Q: What does HSE06 hybrid DFT give for Ir₂NiGa in P4/mmm?
A: The mean density of states in a window of roughly ±0.2 eV centred on E_F is 0.513 states/eV per atom, the average v_F is 4.248 10⁵ m/s, the VRH shear modulus G is 107.9 GPa, the Hill Young's modulus E_H is 286.7 GPa, the second-order elastic constant C11 is 475.2 GPa and the second-order elastic constant C12 is 120.4 GPa.

Task: estimate the HSE12s result for ScHf₃O₂S₂ in P3m1.
Answer: mean density of states in a window of roughly ±0.2 eV centred on E_F 0.506 states/eV per atom

Task: estimate the r2SCAN meta-GGA result for TiMo₇ in P4/mmm ((001) in-plane biaxial strain of -3%).
Answer: mean density of states in a window of roughly ±0.2 eV centred on E_F 0.490 states/eV per atom, energy difference ΔE with respect to the unstrained lattice 46.98 meV per atom and average in-plane stress (tensile positive) -16.80 GPa

Q: What does HSEsol+SOC give for AgSb₃ in P4/mmm (fixed AgIn₃ cell)?
A: The mean density of states in a window of roughly ±0.2 eV centred on E_F is 0.381 states/eV per atom and the average v_F is 10.09 10⁵ m/s.

Q: What does DFT (PBEsol) give for RhCo₃Zn₄ in P4/mmm?
A: The mean density of states in a window of roughly ±0.2 eV centred on E_F is 1.315 states/eV per atom, the spin polarization near E_F is -79.40 %, the VRH shear modulus G is 68.67 GPa, the Hill Young's modulus E_H is 183.2 GPa, the second-order elastic constant C11 is 322.2 GPa and the second-order elastic constant C12 is 57.94 GPa.

Task: estimate the DFT (PBEsol) result for VMo₃ in Fm-3m.
Answer: mean density of states in a window of roughly ±0.2 eV centred on E_F 0.538 states/eV per atom, average v_F 6.544 10⁵ m/s, VRH shear modulus G 112.3 GPa, Hill Young's modulus E_H 295.0 GPa, second-order elastic constant C11 470.7 GPa and second-order elastic constant C12 160.7 GPa

Q: What does r2SCAN meta-GGA give for Ca₂PtAu in Fm-3m?
A: The mean density of states in a window of roughly ±0.2 eV centred on E_F is 0.461 states/eV per atom, the average v_F is 7.110 10⁵ m/s, the VRH shear modulus G is 28.30 GPa, the Hill Young's modulus E_H is 74.28 GPa, the second-order elastic constant C11 is 99.18 GPa and the second-order elastic constant C12 is 49.49 GPa.

Task: estimate the r²SCAN+rVV10 result for MnSnS₄ in P2/m (+3% [010]/[001] shear strain).
Answer: mean density of states in a window of roughly ±0.2 eV centred on E_F 0.045 states/eV per atom, spin polarization near E_F 34.15 %, maximum site-projected spin moment 3.202 μB, energy difference ΔE with respect to the unstrained lattice 3.038 meV per atom and σ_shear 1.570 GPa

Q: What does DFT (PBEsol) give for rock-salt InN in Fm-3m (-1% uniaxial strain along [111])?
A: The mean density of states in a window of roughly ±0.2 eV centred on E_F is 0.015 states/eV per atom, the energy difference ΔE with respect to the unstrained lattice is 1.184 meV per atom and the tension-positive uniaxial stress is -3.007 GPa.

Task: estimate the MS2 result for TaVSi₂P₂ in P4mm (fixed TaVSi₂As₂ cell).
Answer: mean density of states in a window of roughly ±0.2 eV centred on E_F 0.272 states/eV per atom

Task: estimate the r²SCAN+SOC result for orthorhombic platinum silicide in Pnma (+2.25% [010]/[100] shear strain).
Answer: mean density of states in a window of roughly ±0.2 eV centred on E_F 0.233 states/eV per atom, energy difference ΔE with respect to the unstrained lattice 1.237 meV per atom and σ_shear 1.155 GPa

Task: estimate the WC result for TiRh7 in Fm-3m (+3% biaxial strain in the (001) plane, other dimensions held).
Answer: mean density of states in a window of roughly ±0.2 eV centred on E_F 0.997 states/eV per atom